DFT results

crystal  space group  system  experiment  functional  remark  result
Zr₃CrSe₈  P3̄m1, #164  -  -  rev-vdW-DF2  -  density of states within about 0.4 eV of the Fermi energy 0.354 states/eV per atom; spin polarization P close to the Fermi level 48.82 %; largest atomic spin magnetic moment 2.612 μB
CsBiS₂  R3m, #160  same cell size and shape as CsBiSe₂  unstrained CsBiS2 (β, CsSbS2 type, P21/c): band gap 1.43 eV  r2SCAN  -  calculated Eg^dir 1.859 eV
Mn₄NiGa₅  P4/mmm, #123  same cell size and shape as Mn₄NiAl₅  -  LAK  -  density of states within about 0.2 eV of the Fermi energy 0.516 states/eV per atom; spin polarization P close to the Fermi level -14.21 %; largest atomic spin magnetic moment 3.365 μB
Sb4S3  R-3m  -1% biaxial strain in the (0001) plane  -  rev-vdW-DF2  -  volume 26.0 Å³ per atom
ZrNiAuSi₂  I4̄m2, #119  same cell size and shape as ZrNiCuSi₂  -  r2SCAN  -  calculated band gap Eg 0.00 eV
C10H22MnN4O16P4  P-1  at 5 GPa  -  HSE06  -  total magnetic moment per atom 0.09 Bohr magnetons per atom
HfTiNbSn  P4mm, #99  -  -  HISS  -  lowest zone-center optical phonon frequency (negative if imaginary) 126.0 1/cm
triclinic NbS₃  -  -  -  TM  doubtful: it includes the strain energy of another functional's geometry  ΔEf -0.94 eV/atom
C₁₄H₁₂N₂O₄  P1̄, #2  -1.6% biaxial strain parallel to (001)  -  DD-RSH-CAM  -  calculated Eg^dir 5.863 eV
C₄H₅PO₄S  P1̄, #2  -  -  rVV10  without LO-TO splitting  top zone-centre optical mode 3093 1/cm
MnAg₆Pt₂  Immm, #71  alternating spin-up and spin-down (110) planes  -  PBEsol  -  density of states within about 0.4 eV of the Fermi energy 0.334 states/eV per atom; largest atomic spin magnetic moment 4.000 μB; total energy relative to the ferromagnetically initialized calculation 64.65 meV per Mn atom
BaHgSi  P6₃/mmc, #194  -  -  LDA  -  compression modulus 61 GPa